Calculated properties

[PBEsol+SOC] CoNi2Cu (P4/mmm), (110) surface, 3.5 Å film: electron work function = 4.97 eV